DFT results

| compound | case | method | remark | result |
|---|---|---|---|---|
| InGaZnO4 in the amorphous phase | O atom (bonded to 1 In, 1 Ga and 1 Zn at 1.89 to 2.02 Å), pristine, quenched model 7 | r2SCAN with semicore states | such values missed their lab check; a learned potential made the glass | ¹⁷O quadrupolar coupling constant C_Q 4.92 MHz |
| amorphous HfO2 on amorphous In3GaZn2O8 | Ga atom (bonded to 4 O at 1.84 to 1.88 Å; 6.5 Å into the amorphous In3GaZn2O8 from the interface) in a stack | PBEsol ΔSCF on HSE06 geometries | atoms' shifts narrowly missed their lab check; one small model of the interface | Ga 2p binding energy shift relative to the average inside the amorphous In3GaZn2O8 0.02 eV; initial-state Ga 2p core-level shift with respect to the average line position inside the a-In3GaZn2O8 0.03 eV; Ga 2p binding-energy shift due to final-state effects (reference: average line inside the amorphous In3GaZn2O8 film) -0.01 eV |
| gas-phase reaction HF + cyclo[OSiH2OSiH2OSiH2OSiH2] → HOSiH2OSiH2OSiH2OSiH2F | second reactant: a molecular model of a siloxane ring of four Si; surface modeled: silica | PW6B95-D3(BJ)//ωB97X-D3(BJ) | not checked against measurements | heat of reaction ΔH at 298 K -41.7 kJ mol⁻¹ |
| van der Waals stack of 4 WS2 layers ordered AbA, BcB, CaC, AbA from the bottom up | stacking listed bottom to top, anions in uppercase, symmetric dual-gate doping, electronic temperature 300 K, fixed atomic positions | rev-vdW-DF2 | not checked against measurements | fractional carrier population of layer 3 from the bottom at a p-type doping of 1×10¹³ cm⁻² 0.45; fractional carrier population of layer 4 from the bottom at a p-type doping of 1×10¹³ cm⁻² 0.20; fractional carrier population of layer 1 from the bottom at a p-type doping of 0.3×10¹³ cm⁻² 0.05; fractional carrier population of layer 2 from the bottom at a p-type doping of 0.3×10¹³ cm⁻² 0.28; fractional carrier population of layer 3 from the bottom at a p-type doping of 0.3×10¹³ cm⁻² 0.48; fractional carrier population of layer 4 from the bottom at a p-type doping of 0.3×10¹³ cm⁻² 0.20 |
| interstitially incorporated Cu in amorphous Si4O5N2 | EF = Eg/2 above the VBM | HSE06 on r2SCAN geometries | not checked against measurements; a learned potential made the glass | stable charge state q 1 e |
| bare Mo(110) surface relative to amorphous SiO2 with 4.1 OH nm⁻² | initial uptake of MoOCl4 after the inhibitor ethanol (100 Pa; a full layer wherever it stays), partial pressure of the precursor: 10 Pa | transition-state theory on optB88-vdW//r2SCAN+rVV10 (no better than guessing on published processes) | r2SCAN+rVV10 missed its lab check on sticking probabilities; first steps on ideal surfaces, not a film's selectivity; one patch of a glass that a learned potential made; the slab has a lower form; this approach missed its lab check on selectivity; uptake on Mo(110) is rough | log10(R_Mo(110)/R_SiO2) for uptake at 250 °C 1.1 |
| gas-phase insertion pathway from BBr3 + SiCl2 to BBr2SiBrCl2 | - | PBE0-D3(BJ)//ωB97X-D3(BJ) | the same calculation in ωB97M-V missed its lab check on activation energies | enthalpy of the singlet transition state relative to the separated reactants at 298 K -15.1 kJ mol⁻¹ |
| electron-induced heterolytic cleavage CF3OCHF2 → CHF2OCF2⁺ + F⁻ in the gas phase | parent molecule: difluoromethyl trifluoromethyl ether | CCSD(T)//ωB97X-D3(BJ) | not checked against measurements | 0 K thermochemical limit for the reaction 9.92 eV |